Computed values

r²SCAN+U gives ZnMnTi(PO₄)₃ [Cc] a mean phonon frequency (Zn) of 129 cm-1, a mean phonon frequency (Mn) of 292 cm-1, a mean phonon frequency (Ti) of 336 cm-1, a mean phonon frequency (P) of 641 cm-1 and a mean phonon frequency (O) of 506 cm-1. DFT (r2SCAN) gives Ba₃LaInO₆ [R-3c] a mean phonon frequency (Ba) of 101 cm-1, a mean phonon frequency (La) of 141 cm-1, a mean phonon frequency (In) of 171 cm-1 and a mean phonon frequency (O) of 310 cm-1.